r²SCAN ΔSCF on r²SCAN+rVV10 geometries run on silanol-terminated SiO2 (α-cristobalite, (101) face) with 4.9 single ≡Si–OH sites per nm², Mo atom (in ClH3MoO3; bonded to 3 O and Cl, and to 2 O of the surface) of the adsorbed product of the step O-MoCl2(OH)2* + H2O → O-MoCl(OH)3* + HCl (earlier: MoCl5 binds at O-H and loses Cl as HCl, then H2O replaces the grafted group's Cl with OH, releasing HCl (twice)), coverage 0.61 per nm² (remark: not checked against measurements; the product may have lower forms; about the mean of a spin-split line; functionals disagree widely; less sure for a transition metal in a compound) finished: core-level Mo 3d5/2 binding-energy shift (relative to Mo bonded to 6 C in gaseous hexacarbonylmolybdenum) = 3.17 eV, initial-state part of the Mo 3d5/2 shift (relative to Mo bonded to 6 C in gaseous hexacarbonylmolybdenum) = 3.29 eV, final-state (screening) part of the Mo 3d5/2 shift (relative to Mo bonded to 6 C in gaseous hexacarbonylmolybdenum) = -0.12 eV
r²SCAN+rVV10 run on sphalerite-structure AlN:(Ca,Zr) with 16.7 at.% Ca and 16.7 at.% Zr relative to all cations, stress-free, one quasi-random Al32Ca8Zr8N48 cell finished: volume/cation = 24.41 Å^3
transition-state theory on HSE06-D3(BJ)//r²SCAN+rVV10 run on amorphous Si3N4 with 4.3×10¹⁴ cm⁻² NH2 and 4.3×10¹⁴ cm⁻² NH, reaction [C4H10N]H* + HfCp(NMe2)3 → [C4H10N]Hf(C5H5)(NMe2)2* + HNMe2 (HfCp(NMe2)3 = (cyclopentadienyl)tris(dimethylamido)hafnium) at a full inhibitor layer of butylamine (bound by BuNH2 → C4H11N*; 1.7 per nm²), 1.16 nm² cell, gas at 10 Pa (remark: not checked against measurements; an unconfirmed saddle; its edge-sharing tetrahedra may be unusually reactive; one patch of a glass that a learned potential made; other bonds change too; the slab has a lower form; with estimated vibrations) finished: Arrhenius parameter Ea for the rate constant from the adsorbed state at 250 °C = 0.95 eV, log10(k/s⁻¹) from the adsorbed state at 250 °C = 2.7, decadic logarithm of the reaction probability per incident molecule at 250 °C = -6.9
harmonic transition-state theory on optB88-vdW//rev-vdW-DF2 run on surface reaction CNH_ads → CN_ads + H_ads on single-crystal Ru(10-11) (remark: the same calculation in rev-vdW-DF2 missed its lab check on barriers) finished: base-10 logarithm of the forward reaction rate constant in s⁻¹ at 200 °C = 6.4, base-10 logarithm of the forward reaction rate constant in s⁻¹ at 300 °C = 7.6, base-10 logarithm of the forward reaction rate constant in s⁻¹ at 400 °C = 8.5, lg(k_rev/s⁻¹) at 300 °C, site-normalised, unit coverages = 4.1
r²SCAN run on cubic scandium trialuminide in Pm-3m, no. 221, free-standing (111) nanofilm (thickness 1.18 nm), 5 atomic layers, with 3.5 Cl atoms/nm² adsorbed in an ordered layer on the top face (remark: not checked against measurements) finished: [E(slab + n Cl) − E(slab) − (n/2) E(Cl2)]/n without ZPE = -2.57 eV
r²SCAN run on amorphous Ga-Zn-O with Ga:Zn = 2:1, O atom (bonded to 2 Ga and 1 Zn; 1.61 Å from the defect) at interstitial H (charge -1; as a hydroxyl; nearest metals Ga at 2.4 Å, Ga at 2.4 Å, Ga at 2.5 Å, Ga at 2.5 Å and Ga at 2.6 Å) (remark: such values missed their lab check; a learned potential made the glass; metals trap two of the electrons, and in HSE06 such forms are almost never as stable as charge +1) finished: ¹⁷O quadrupole coupling constant (C_Q) = 4.17 MHz, electric-field-gradient (EFG) asymmetry η = 0.46
r²SCAN run on fluorine incorporated in place of oxygen in an amorphous oxide of In, Ga and Zn in the atomic ratio 1:2:1, at an O site originally bonded to Zn at 1.87 Å, Zn at 1.91 Å, In at 1.99 Å, Fermi level at the conduction band minimum, against ½F2 and ½O2 (remark: a learned potential made the glass; not checked against measurements; one site in one model; the ion has left its site, so it's more like an interstitial near a neutral vacancy; includes a lasting rearrangement of the glass) finished: defect formation energy E^f[X^q] for q = -1 = -0.07 eV
ωB97M-V//ωB97X-D3(BJ) run on gas-phase reaction e + AlCl2Br → AlClBr + Cl⁺ + 2e (remark: not checked against measurements) finished: thermodynamic threshold (T = 0 K) = 17.96 eV